Within HSE06, a carbon atom occupying an oxygen lattice site in ferroelectric orthorhombic HfO2 (charge +3, spin 1/2, on the O site with 4 Hf at a mean 2.18 Å, about C1 symmetry, nucleus: Hf with 7 O at 2.02 to 2.28 Å, 3.21 Å from the atom with the most spin) (remark: the electron may be partly the host's own; the isotropic part lacks core polarization) is found to have a ¹⁷⁷Hf principal hyperfine coupling constant (smallest in magnitude) of 27.9 MHz, a ¹⁷⁷Hf principal hyperfine coupling constant (middle by magnitude) of 28.4 MHz and a largest-magnitude principal value of the ¹⁷⁷Hf hyperfine tensor of 33.8 MHz.